Calculated properties

formula & space group & method & remark & B/G & longitudinal acoustic velocity [km/s] & shear wave velocity [km/s] & mean acoustic wave velocity [km/s] & T$_{Debye}$ [K] & minimum phonon thermal conductivity [W m⁻¹ K⁻¹] \\
\hline
Ti$_{5}$FeCo$_{6}$ & Immm & r²SCAN & metallic, and in good metals electrons carry most of the heat & 1.76 & 6.52 & 3.71 & 4.12 & 522 & 1.4 \\
C$_{7}$H$_{13}$N$_{3}$O$_{3}$ & P2$_{1}$ & r2SCAN+rVV10 & - & 2.18 & 4.09 & 2.18 & 2.44 & 358 & 1.1 \\
BaCuCrS$_{3}$ & P2$_{1}$/m & r²SCAN & - & 1.77 & 4.84 & 2.75 & 3.05 & 332 & 0.77 \\
TaMnRuSi & F-43m & r²SCAN & - & 2.03 & 6.31 & 3.44 & 3.84 & 482 & 1.3 \\
Ti$_{4}$CoNiP$_{2}$ & Pm & r²SCAN & metallic, and in good metals electrons carry most of the heat & 1.90 & 7.32 & 4.07 & 4.53 & 562 & 1.5 \\
Ag$_{5}$SbO$_{4}$ & C2/m & r²SCAN & metallic, and in good metals electrons carry most of the heat & 5.45 & 3.90 & 1.50 & 1.70 & 209 & 0.65 \\
HfCoNiZn & F-43m & r²SCAN & metallic, and in good metals electrons carry most of the heat & 2.25 & 4.83 & 2.55 & 2.86 & 356 & 0.97 \\
NpSe$_{2}$Br$_{2}$ & C2/m & r2SCAN+rVV10 & - & 1.82 & 2.24 & 1.26 & 1.40 & 133 & 0.27 \\
NaSr$_{2}$AlP$_{3}$ & C2/m & r²SCAN & - & 1.51 & 5.46 & 3.23 & 3.58 & 370 & 0.80 \\
Ba5Ga2Al3Ge & P-6m2 & r²SCAN & metallic, and in good metals electrons carry most of the heat & 1.58 & 3.63 & 2.13 & 2.36 & 225 & 0.45 \\
Pd$_{2}$Sn$_{4}$Sb & R$\bar{3}$m & r²SCAN & metallic, and in good metals electrons carry most of the heat & 4.52 & 3.56 & 1.47 & 1.66 & 171 & 0.43 \\
Ru$_{3}$AlGe$_{2}$ & P4/mmm & r²SCAN & metallic, and in good metals electrons carry most of the heat & 2.74 & 5.94 & 2.95 & 3.31 & 414 & 1.2 \\
LaAu$_{2}$Bi & Fm$\bar{3}$m & r2SCAN+rVV10 & metallic, and in good metals electrons carry most of the heat & 5.25 & 2.93 & 1.14 & 1.29 & 133 & 0.35 \\
V$_{6}$AuSn & Pm$\bar{3}$ & r²SCAN & metallic, and in good metals electrons carry most of the heat & 1.83 & 5.19 & 2.92 & 3.24 & 390 & 1.0 \\
Sr8Si11 & Imm2 & r²SCAN & metallic, and in good metals electrons carry most of the heat & 1.42 & 5.26 & 3.17 & 3.51 & 354 & 0.74 \\
La3In2 & Immm & r²SCAN & metallic, and in good metals electrons carry most of the heat & 2.04 & 3.29 & 1.79 & 2.00 & 187 & 0.38 \\